NaYCu2O4 (space group P4/mmm) by r2SCAN+rVV10 → calculated smallest direct gap 1.11 eV